Simulation summary

a-Si$_3$N$_4$ with 4.3 NH$_2$/nm² and 4.3 NH/nm², reaction RuO4 → RuO4* (in which the surface's Si-N bond parts) at a full inhibitor layer of butyltrihydroxysilane (bound by Si(nBu)(OH)3 + NH2* → SiC4H11O3* + NH3; 3.4 per nm²), 1.16 nm² of surface per supercell | rev-vdW-DF2//r2SCAN+rVV10 (remark: not checked against measurements; a structure isn't fully relaxed; from a constrained structure, not a true saddle; its edge-sharing tetrahedra may be unusually reactive; its electronic state is in doubt; one patch of a glass that a learned potential made; the slab has a lower form) | energy of the transition state with respect to the separated reactants: 3.02 eV | energy barrier with respect to the adsorbed state: 3.34 eV | ΔE‡ shift of the TS level by the inhibitor (inhibited − uninhibited, best site on each): 2.70 eV
rs-GaN with 8.33 cation% Mg and 8.33 cation% Hf, zero pressure, one Ga$_{40}$Mg$_4$Hf$_4$N$_{48}$ SQS | HSE06 on r2SCAN+rVV10 geometries (remark: the same calculation in r2SCAN+rVV10 missed its lab check) | energy referenced to the wurtzite polymorph: 681.6 meV per formula unit
amorphous mixed oxide of indium, gallium and zinc in the atomic proportions 2:1:2, O atom (bonded to 1 In, 1 Ga and 2 Zn; 3.39 Å from the defect) at an O vacancy holding one H (charge +1; as H on metal; the missing O was bonded to 2 In and 2 Zn; nearest metals Zn at 1.8 Å, Zn at 1.9 Å, In at 2.2 Å, In at 2.6 Å and Ga at 3.4 Å) | LAK on r2SCAN geometries (remark: such values missed their lab check; a learned potential made the glass) | ¹⁷O C_Q: 1.33 MHz
2H-WSe$_2$, hydrogen interstitial defect paired with a selenium vacancy, 2H polytype, at the measured lattice, charge +1, C3v symmetry, local vibrational mode: the 2nd highest of 2, 2-fold degenerate | DFT-r2SCAN | fraction of the mode's kinetic energy localized on the defect's H atom: 1
gas-phase reaction TeCl(NiPr2) → TeCl + NiPr2 | PBE0-D3(BJ) | interatomic distance from tellurium to the nitrogen atom of the leaving ligand in the reactant: 1.955 Å | total Wiberg-Mayer bond order to the leaving ligand: 1.05 | reciprocal of the compliance constant of the bond that breaks: 351 N/m | Σq_Bader over the atoms of the leaving ligand, reactant state: -0.36 e | bond snapping energy (electronic, unrelaxed fragments): 249 kJ mol⁻¹
Ni segregated at the Σ9 (114)[1$\bar{1}$0] symmetric tilt grain boundary in bcc Mo, substitutional at a Mo site 1.9 Å from the GB plane, one solute per 0.84 nm² | DFT-r2SCAN (remark: this method missed its lab check) | E$_{seg}$ relative to a substitutional site in bulk Mo (negative if bound): -0.51 eV
amorphous SiOₓ with x = 1.75 (modelled as Si40O70), one Ar atom, at one cell's bottleneck, in a ring of 7 Si and 6 O atoms, centred 2.17 Å from the nearest atom of the undisturbed glass, closest contact Ar to O 2.62 Å | PBE0-D3(BJ) on r2SCAN+rVV10 geometries (remark: not checked against measurements; the glass is a bond-switching model) | E$_{TS}$ − E$_{gas}$ for permeation (TS: highest point of the easiest path through the glass, gas: free-gas reference state): 1.41 eV | overall diffusion barrier along the optimal minimum-energy path (MEP) through the glass, referenced to the lowest-energy site: 1.66 eV
F-terminated amorphous Al$_2$O$_3$ (7.2 F nm⁻²), surface Al atom (bonded to F and 4 O, and to F of the adsorbate; 3.3 Å below the adsorbate-free surface's top heavy atom) beside intact adsorbed BF3, coverage 0.90 × 10¹⁴ cm⁻² | HSE06 ΔSCF on r2SCAN+rVV10 geometries (remark: its lab check passed, but had no case like this; one small patch, and a learned potential made the glass; the surface is metastable, as it has a lower form; its calibration, in a metal, may not carry over; a bond of the surface opens) | Al 2p3/2 BE (vs. E$_{vac}$ of the adsorbate-free surface, one-point calibration to experiment): 81.56 eV
reaction AlHI(a) → AlI(a) + H(a) on Al-terminated γ-TiAl(110) | harmonic transition-state theory on r2SCAN+rVV10//rev-vdW-DF2 (remark: the same calculation in rev-vdW-DF2 missed its lab check on barriers; no saddle, as the path falls straight to the products; the slab's lower magnetic state isn't used) | base-10 logarithm of the forward reaction rate constant in s⁻¹ at 200 °C: 11.8 | base-10 logarithm of the forward reaction rate constant in s⁻¹ at 300 °C: 11.9 | base-10 logarithm of the forward reaction rate constant in s⁻¹ at 400 °C: 12.0 | log10 of the backward rate constant in site⁻¹ s⁻¹ at 300 °C and unit coverages: 6.9
antipolar orthorhombic (Pbca) Hf$_{0.5}$Zr$_{0.5}$O$_2$ doped with 3.12 cat.% Mn, charge-compensated by oxygen vacancies on 1.56% of the O sites, zero pressure, one Zr$_{16}$Hf$_{15}$MnO$_{63}$ SQS | HSE06 on r2SCAN+rVV10 geometries (remark: not checked against measurements) | E − E_Pca2_1: -8.0 meV per formula unit
gas-phase dissociative electron attachment e⁻ + Ir(hfac) → Ir + hfac⁻, hfac: hexafluoroacetylacetonato | ωB97M-V//ωB97X-D3(BJ) (remark: not checked against measurements; includes a large, rough spin-orbit shift) | E$_{th}$ (thermochemical, 0 K): -0.65 eV
gaseous SiMe3(OCH2CF3), name: trimethyl(2,2,2-trifluoroethoxy)silane | ωB97M-V without VV10//ωB97X-D3(BJ) | total dipole moment: 2.25 D